Computed values

When a 5-atom Mo cluster on TiN(111), with a full layer of NH in the places of the next N is calculated with r2SCAN+rVV10 (remark: an idealized termination; this method missed its lab check; reactions weren't searched for, so a lower one may exist), the energy of a form that breaks surface bonds, relative to the lowest intact form is -2.89 eV. We ran r2SCAN+rVV10 on a 4-atom Rh nanocluster on the CH3-capped Si(111) surface, one CH3 per top Si atom (remark: this method missed its lab check; reactions weren't searched for, so a lower one may exist) and found that its energy of a form that breaks surface bonds, relative to the lowest intact form is -1.73 eV. We ran r2SCAN+rVV10 on 5-atom Ir cluster supported on α-cristobalite SiO2(101) with a single-silanol density of 4.9 nm⁻² (remark: this method missed its lab check; reactions weren't searched for, so a lower one may exist) and found that its energy of a form that breaks surface bonds, relative to the lowest intact form is -1.11 eV. When an adsorbed Pt 4-mer on O-modified Ru(0001) (2×2 adlayer, θ = 1/4, hcp threefold sites) is calculated with r2SCAN+rVV10 (remark: the slab's magnetism may be an artefact; this method missed its lab check; reactions weren't searched for, so a lower one may exist), the energy of a form that breaks surface bonds, relative to the lowest intact form is -0.20 eV.